First-principles data

r²SCAN gives TaB (space group P63/mmc) a ΔE$_{f}$ of -0.69 eV per atom.
r2SCAN+rVV10 predicts that the BaB$_{2}$Se$_{6}$ (001)/CaS (100) interface has an interfacial work of separation of 0.276 J m⁻², a shortest film–substrate distance of 3.34 Å and a dipole potential step across the interface of 0.0929 eV.